DFT results

Compound	System	Functional	Remark	Result
a-InGaZnO$_{4}$ model prepared by cooling at 3 K/ps	Zn atom (bonded to 4 O; 3.97 Å from the defect) at interstitial H (charge -1; as a hydroxyl; nearest metals Ga at 2.6 Å, Ga at 2.6 Å, Zn at 3.1 Å, Zn at 3.1 Å and Zn at 3.2 Å)	r2SCAN	such values missed their lab check; a learned potential made the glass; metals trap two of the electrons, and in HSE06 such forms are almost never as stable as charge +1; includes a lasting rearrangement of the glass	quadrupole coupling C_Q of ⁶⁷Zn 29.2 MHz; field-gradient asymmetry η 0.35
amorphous indium gallium zinc oxide with an atomic ratio of In:Ga:Zn = 4:1:1	Zn atom (bonded to 4 O; 3.97 Å from the defect) at an O vacancy (charge +2; the missing O was bonded to 1 In, 1 Ga and 2 Zn; nearest metals In at 2.3 Å, Zn at 2.4 Å, Zn at 2.5 Å, Ga at 3.1 Å and Zn at 3.2 Å)	HSE06 on r2SCAN geometries	such values missed their lab check; a learned potential made the glass; includes a lasting rearrangement of the glass	quadrupole coupling C_Q of ⁶⁷Zn 14.9 MHz
amorphous In-Zn oxide (In:Zn = 1:5)	Zn atom (bonded to 4 O; 3.61 Å from the defect) at an O vacancy holding one H (charge -1; as H on metal; the missing O was bonded to 3 In; nearest metals In at 2.1 Å, In at 2.1 Å, In at 2.3 Å, In at 3.5 Å and Zn at 3.5 Å)	LAK on r2SCAN geometries	such values missed their lab check; a learned potential made the glass; it may ionize in a larger cell; metals trap two of the electrons, and in HSE06 such forms are almost never as stable as charge +1	quadrupole coupling C_Q of ⁶⁷Zn 16.2 MHz
amorphous In-Ga-Zn oxide (In:Ga:Zn = 4:2:3)	Zn atom (bonded to 4 O at 1.93 to 2.11 Å), defect-free, quenched sample 6	r2SCAN with semicore states	such values missed their lab check; a learned potential made the glass	quadrupole coupling C_Q of ⁶⁷Zn 25.2 MHz